{"formula": "Ag3In2", "sg": "P-3m1", "xc": "PBEsol", "bulk modulus [GPa]": 81}
{"formula": "InGaNSb", "sg": "P3m1, No. 156", "case": "at 12 GPa", "xc": "optB88-vdW", "density of states within about 0.2 eV of the Fermi level [states/eV per atom]": 0.277}
{"formula": "cobalt digermanide", "sg": "C2/m, No. 12", "xc": "r2SCAN", "density of states within about 0.2 eV of the Fermi level [states/eV per atom]": 0.459, "shear modulus (Hill average) [GPa]": 66.41, "Young's modulus (Hill average) [GPa]": 171.6, "Poisson's ratio (Hill average)": 0.292, "longitudinal speed of sound in a polycrystal [km/s]": 5.340, "transverse speed of sound in a polycrystal [km/s]": 2.895}
{"formula": "CuCPS", "sg": "R3m", "case": "R3m order with 40% unlike pairs", "xc": "PBEsol", "volume [Å³/atom]": 19.2}